Calculated properties

Calculations on the gas-phase reaction Hf(tBu)Cl3 → HfHCl3 + Me2C=CH2 with ωB97M(2)//PBE0-D3(BJ) (remark: not checked against measurements) yield a ΔH_rxn at 298 K of 119.8 kJ/mol. Calculations on dissociation of adsorbed SiH₃CH₂CHCH₂ into SiH₂CH₂CHCH₂* and H* on Si-terminated NiSi₂(111) with r²SCAN+rVV10//rev-vdW-DF2 (remark: not checked against measurements) yield a reaction energy with each species adsorbed separately of -0.85 eV. With transition-state theory on ωB97M-V//r²SCAN+rVV10, we obtain for SiCl4 adsorbed on dried non-crystalline SiO₂ featuring exposed, strained Si sites and free OH groups at an areal density of 1.4 nm⁻² (lateral cell area: 1.45 nm²) (remark: not checked against measurements; one patch of a glass that a learned potential made; the slab has a lower form) an Arrhenius Ea for molecular desorption at 250 °C of 0.51 eV, a lg(k_des/s⁻¹), molecular desorption, T = 150 °C of 9.8, a lg(k_des/s⁻¹), molecular desorption, T = 250 °C of 11.0, a lg(k_des/s⁻¹), molecular desorption, T = 350 °C of 11.8 and a lg(k_des/s⁻¹), molecular desorption, T = 450 °C of 12.3. With r²SCAN+rVV10, we obtain for the reaction Si-Si + NH3 → Si-NH2 + H-Si of one molecule with one Si-Si bond in amorphous hydrogenated silicon with 10 at.% hydrogen content (simulated as H₁₂Si₁₀₈) (at one 2.49 Å bond picked for a low transition state, with the attacked Si bonded to 4 Si, and the leaving Si to 4 Si at angles of 82°, 111° and 132° to the bond, at the transition state) (remark: a learned potential made the glass; the highest of 2 saddles) an imag. freq. (rest of host fixed) of 934 cm-1, an interatomic distance between the attacked and leaving silicon atoms of 3.69 Å, a Si–N distance (attacked atom to the molecule's N) of 1.78 Å, a distance between the attacking molecule's nitrogen and the transferring hydrogen of 1.43 Å and a distance d(Si–H) between the leaving and transferred atoms of 1.66 Å. With ωB97M(2)//PBE0-D3(BJ), we obtain for the gas-phase reaction TaCl4(NHtBu) → TaCl4 + NHtBu (remark: not checked against measurements) a BDE at 298 K of 339.2 kJ/mol. With harmonic transition-state theory on r²SCAN+rVV10//rev-vdW-DF2, we obtain for the elementary step Ru(CH₂C(CH)CH₂)(CO)₃* → Ru(CO)₃* + CH₂C(CH)CH₂* over the Ru(0001) slab (remark: the same calculation in rev-vdW-DF2 missed its lab check on barriers; only an estimate, as no saddle converged) a log10 of the reverse reaction rate per site in s⁻¹ at unit coverages and 300 °C of 7.7. Calculations on cyclo[C(CHCH₃)CHCHCHCHCH](ads) + O(ads) → cyclo[C(CHCH₂)CHCHCHCHCH](ads) + OH(ads) on Mo(321) with harmonic transition-state theory on RPBE//rev-vdW-DF2 yield a log10(kf/s⁻¹) at 200 °C, per site at unit coverages of -0.1, a log10(kf/s⁻¹) at 300 °C, per site at unit coverages of 2.0, a log10(kf/s⁻¹) at 400 °C, per site at unit coverages of 3.6 and a log10 of the reverse reaction rate per site in s⁻¹ at unit coverages and 300 °C of 5.2. Calculations on gaseous Zr(C12H20N)(C7H7) (C12H20N has SMILES CC(C)(C)c1ccc(C(C)(C)C)[n-]1, C7H7 has SMILES C1=CC=C[CH-]C=C1) (from the crystal with space group P21/c, 4 formula units per primitive cell) with r²SCAN on an unrelaxed geometry taken from a crystal yield an energy of the S = 1 state relative to the S = 0 state of 190 kJ/mol. With rev-vdW-DF2//r²SCAN+rVV10, we obtain for the reaction O-H* + Hf(NMe2)4 → O-Hf(NMe2)3* + HNMe2 (Hf(NMe2)4 = tetrakis(dimethylamido)hafnium) at a full inhibitor layer of bis(dimethylamino)dimethylsilane (bound by SiMe2(NMe2)2 + H* → SiC4H12N* + C2H7N; 1.4 per nm²), less one molecule per cell, on Cu₂O(100) with a bridging OH density of 5.6 nm⁻², as a model of the native oxide on Cu (lateral cell area: 1.43 nm²) (remark: not checked against measurements; the separated products may be too high) a reaction energy including product desorption, relative to the separated reactants of -1.58 eV. With BEEF-vdW on rescaled rev-vdW-DF2 geometries, we obtain for subsurface interstitial O under the ferromagnetic Co(0001) surface (2.1 O atoms/nm², lowest-energy site within 2.15 Å below the surface) (remark: the same calculation in rev-vdW-DF2 missed its lab check on pure metals) a reaction energy for H₂O(g) → O(absorbed) + H₂(g) (negative if exothermic) of 2.38 eV and a relative energy vs. surface O of 2.56 eV. With r²SCAN (VASP), we obtain for Li on Al's site at the coherent twin boundary on (111) in Al (Fm-3m) a defect relaxation volume away from the fault, in the bulk-like region of 0.0 Å³. With PBEsol on HSE06 geometries, we obtain for a vacancy of Si in diamond cubic Si (Fd-3m) (charge -1, spin 1/2, about C2v symmetry, nucleus: Si with 4 Si at 2.36 to 2.40 Å, 2.4 Å from the atom with the most spin, mean of 2 alike) (remark: not the lowest state that a search found; the ground state is unsure; the isotropic part lacks core polarization) a Fermi-contact hyperfine coupling a for silicon-29 of -27.4 MHz and an anisotropic ²⁹Si hyperfine constant b (A∥ = a + 2b) of -4.96 MHz.